Simulation summary

bixbyite In2O3 (Ia-3), Te on O's site, net spin 0 μB at charge +2 and 1 μB at charge +1
functional: DFT-r2SCAN
remark: one charge is never the lowest (negative U); the host also self-traps holes; such barriers missed their lab check, and real ones can be far lower
classical hole capture barrier at charge +1 from the configuration coordinate diagram: 0.06 eV

monoclinic zirconium(IV) oxide, Ni_Zr defect, charge -2, spin 1, about C1 symmetry, nucleus: Ni with 5 O at 1.98 to 2.27 Å, part of the defect and with the most spin
functional: r2SCAN on HSE06 geometries
remark: not checked against measurements; the sign means little, as η is near 1
CQ(⁶¹Ni): 7.15 MHz

reaction Mo(CH2CHCH2)Cp(CO)2* + O* → Mo(CH2CHCH2)(CO)2* + cyclo[CH(O)CHCHCHCH]* on Mo(111)
functional: optB88-vdW//rev-vdW-DF2
remark: this method puts whole depositions too far uphill
ΔE_rxn (species adsorbed separately): 0.45 eV

(0001)-oriented α-Al₂O₃ with its surface hydroxylated to 15.3 bridging OH per nm², C atom (in C2H6Al; bonded to 3 H and Al; one of 2 alike) of the adsorbed product of the step O-H* + AlMe3 → O-AlMe2* + CH4, adsorbate coverage of 0.73 per nm²
functional: HSE06 ΔSCF on r2SCAN+rVV10 geometries
remark: not checked against measurements; the product may have lower forms
ΔEB(C 1s) relative to gaseous Me3Al (reference C bound to 3 H and Al): -1.99 eV

beta-Si3N4 (P63/m), C on Si's site next to Ge on Si's site, net spin 1 μB at charge +1 and 0 μB at charge 0, in a metastable form at charge 0
functional: HISS
remark: such values missed their lab check
relaxation energy in charge state 0, from the equilibrium geometry of charge state +1: 1.61 eV

monoclinic hafnium(IV) oxide (P2₁/c, #14), C_O–Lu_Hf pair, charge +3, on the O site with 3 Hf at 2.04 to 2.14 Å, atom: Lu with 6 O at 2.11 to 2.29 Å, part of the defect
functional: r2SCAN ΔSCF
remark: such values missed their lab check, which had only other elements
Lu 4d core-level binding energy shift relative to substitutional Lu on the Hf site in charge state -1: 1.10 eV
initial-state term of ΔEB(Lu 4d) (reference: Lu on the Hf site, defect charge -1): 1.13 eV
final-state relaxation contribution to the Lu 4d BE shift (reference: Lu on the Hf sublattice at charge -1): -0.03 eV

α-cristobalite SiO2(101) with 4.9 single silanols per nm², after adding 2.5 HCl per nm², one impact of a neutral 25 eV Ar atom, incident along the normal, aimed at a point 0.1 Å from the highest Si atom, on a line that passes 1.16 Å from H 0.5 Å above the top and 0.81 Å from O 0.1 Å below the top, slab at 0 K, at the moment of the greatest force on the projectile
functional: DFT-r2SCAN
remark: not checked against measurements; one trajectory, not a mean
E_pot relative to the resting slab plus the isolated projectile: 7.08 eV

trimolybdenum silicide (Pm3̄n, #223), vacancy-mediated Ta diffusion, Mo-site substitutional–vacancy pair, vacancy also on the Mo site
functional: RPBE on r2SCAN geometries
remark: not checked against measurements; an upper bound; activation energies built on it missed their lab check
migration barrier Em (∥ [100]): 3.17 eV
upper bound on the migration barrier for three-dimensional diffusion: 3.43 eV
E_saddle,max (solute hops) − E_min (solute–vacancy pair): 0.85 eV

α-germanium, Ru_Ge defect, neutral charge state
functional: PBEsol (partly with r2SCAN force constants) + T-matrix
remark: not checked against measurements; from a small supercell, whose images affect the defect strongly; the host's gap nearly or wholly closes in this functional; sensitive to a small gap between the defect's levels
frequency of the lowest phonon-scattering resonance, sharp or broad, determined from scattering phase shifts: 2.0 THz

O interstitial near where HfO₂ meets the (0001) face of GaN, 1.0 Å into the amorphous HfO2 from interface 1, the Ga face, (0001), of GaN against HfO2, bonded to 2 Ga + 1 N at charge +2, bonded to 1 Ga + 2 Hf at charge -2
functional: DFT-HSE06
remark: one site in one model; its depth differs with its charge; this method missed its lab check
isotropic HFCC (14N) of the atom with the largest spin population, charge state +1: 34.7 MHz

bare Au(111), ordered monolayer of the amine C18H39N (R-NH2 → RNH2*, R = octadecyl), 3.92 molecules per nm², 2 per cell
functional: rev-vdW-DF2
remark: this kind of calculation missed its lab check; such tilts were far too large; without the herringbone reconstruction; not every molecule is bonded to the surface
average inclination of the tails to the substrate normal: 47.5 °

bond scission in WOCl₄* giving WCl₄* + O* on Si-terminated tetragonal WSi₂(112) after adsorption of an additional 14.5 Si atoms nm⁻², 1.24 nm² of surface per periodic cell
functional: harmonic transition-state theory on r2SCAN+rVV10//rev-vdW-DF2
remark: the same calculation in rev-vdW-DF2 missed its lab check on clean surfaces' barriers; the surface itself rearranges; the layer rearranges into a lower form than its reference; the barrier may be too high, as the path starts above the reactants' lowest state; the saddle has no imaginary mode on a rigid slab; the search may have missed a lower arrangement of the layer; further bonds break past the saddle
log10(kf/s⁻¹) at 200 °C: 7.0
log10(kf/s⁻¹) at 300 °C: 8.1
log10(kf/s⁻¹) at 400 °C: 8.8

Mg substituting for Cu at the (112)[1-10] symmetric tilt grain boundary in θ-CuAl2, one solute atom per 0.83 nm²
functional: DFT-PBEsol
remark: not checked against measurements
min E_seg vs. substitutional solute in bulk CuAl₂ (E_seg < 0: segregation favored): -0.94 eV

4H-carborundum, Sc_Si–V_C pair, 4H polytype, charge 0, spin 1/2, on the hexagonal site of C and the quasi-cubic site of Si, about Cs symmetry, nucleus: Si with 4 C at 1.88 to 1.91 Å, 3.0 Å from the atom with the most spin
functional: DFT-HSE06
remark: the isotropic part lacks core polarization
²⁹Si principal hyperfine coupling constant (smallest in magnitude): -26.7 MHz
intermediate-magnitude principal value of the ²⁹Si hyperfine tensor: -27.6 MHz
largest-magnitude principal component of A(²⁹Si): -37.5 MHz

a-In–Ga–Zn–O with cation ratio In:Ga:Zn = 1:2:1, O atom (neighbours Ga at 1.81 Å (which has 4 O), Zn at 2.08 Å (5 O), In at 2.14 Å (5 O); 2.91 Å from the defect) at interstitial H (charge -1; as H on metal; nearest metals Ga at 1.6 Å, Zn at 2.6 Å, Ga at 2.8 Å, Zn at 2.9 Å and In at 3.0 Å)
functional: HSE06 ΔSCF on r2SCAN geometries
remark: not checked against measurements; a learned potential made the glass; usually not the lowest form at this charge; includes a lasting rearrangement of the glass; without the cell's charged background, about 0.2 eV higher per unit of positive charge
O 1s XPS binding energy shift vs. the mean over O atoms in the defect-free film: -0.23 eV

gaseous PMe2(tBu), name: (tert-butyl)dimethylphosphine
functional: binary-encounter-Bethe (BEB) theory on Hartree-Fock orbitals with an ωB97M-V threshold
remark: not checked against measurements
Maxwell-averaged electron ionisation rate coefficient ⟨σv⟩ at Te = 2 eV: 6.6e-16 m³/s
Maxwell-averaged electron ionisation rate coefficient ⟨σv⟩ at Te = 3 eV: 4.5e-15 m³/s
Maxwell-averaged electron ionisation rate coefficient ⟨σv⟩ at Te = 5 eV: 2.7e-14 m³/s
Maxwell-averaged electron ionisation rate coefficient ⟨σv⟩ at Te = 10 eV: 1.4e-13 m³/s

zinc-blende Ge₀.₅Si₀.₅ (F4̄3m, #216), Mg_Si defect, neutral defect with 2 unpaired electrons, host modeled as ordered
functional: DFT-r2SCAN
remark: rough, as its electronic state depends on the k-points; sensitive to a small gap between the defect's levels
minimum principal value of the onsite force-constant tensor Φii of the magnesium atom: 5.7 eV/Å²
middle eigenvalue of the on-site force-constant matrix of Mg: 5.7 eV/Å²
maximum principal value of the onsite force-constant tensor Φii of the magnesium atom: 8.1 eV/Å²

zinc-blende-phase ZnO alloyed with S on 2.08% of the anion sublattice, unstrained Zn₄₈O₄₇S supercell
functional: r2SCAN+rVV10
average Bader charge per Zn atom: 1.27 e
average Bader charge per O atom: -1.28 e
average Bader charge per S atom: -0.99 e

reaction RhO(hfac)* → Rh(hfac)* + O* on Rh(211), hfac: hexafluoroacetylacetonate
functional: r2SCAN+rVV10//rev-vdW-DF2
remark: the same calculation in rev-vdW-DF2 missed its lab check; the slab's lower magnetic state isn't used
activation energy (Ea) relative to the adsorbed reactant state: 0.59 eV

otherwise bare GaSb(110), reaction H2(g) + CH3* → H* + CH4(g) (exchange with a surface group; the molecule's H atom bonds to the surface group's C atom, and the rest of the molecule stays on the surface) at a surface Ga atom, H adsorbed on a neighbouring Sb atom, 1.58 nm² slab cell
functional: rev-vdW-DF2//r2SCAN+rVV10
remark: not checked against measurements
barrier height referenced to the adsorbed state: 1.44 eV
apparent activation energy (TS relative to the separated reactants): 1.38 eV
reverse activation energy from the adsorbed products: 1.62 eV
energetic span of the reaction path, desorption included (largest rise from any state to a later one): 1.44 eV

elementary step Si₂H₆* → SiH₃SiH₂* + H* on NiSi(111) (Ni/Si termination) precovered with 1.9 ethylcyclopentadienyl (EtCp) per nm², 1.54 nm² of surface per periodic cell
functional: harmonic transition-state theory on RPBE//rev-vdW-DF2
log10 of the reverse rate coefficient in s⁻¹ per surface site at 300 °C, for unit coverages of the reacting species: -0.3

SiH2I2 adsorbed on Si-terminated MnP-type RhSi(011) (axes b < a < c) precovered with 8.2 I per nm², 1.58 nm² cell
functional: optB88-vdW//rev-vdW-DF2
remark: the same calculation in rev-vdW-DF2 missed its lab check on clean surfaces; an adsorbed state may be short-lived; it may split as it lands; it binds differently on the clean surface
change in adsorption energy relative to the clean surface (positive = weaker binding): 0.16 eV

HCO adsorbed on the Ir(111) surface with 1.2 preadsorbed EtCp ligands per nm², 1.61 nm² of surface per periodic cell
functional: r2SCAN+rVV10//rev-vdW-DF2
remark: the same calculation in rev-vdW-DF2 missed its lab check on clean surfaces
energy of formation from CH₄(g), H₂O(g) and H₂(g): 1.27 eV

w-aluminium nitride, Pd_Al defect, charge -2, spin 1/2, about Cs symmetry, nucleus: Al with 4 N at 1.81 to 1.91 Å, 3.2 Å from the atom with the most spin
functional: DD-PBE0 on HSE06 geometries
remark: the isotropic part lacks core polarization
isotropic component of the aluminum-27 hyperfine interaction: 2.89 MHz
²⁷Al dipolar hyperfine coupling b (A∥ = a_iso + 2b): 0.49 MHz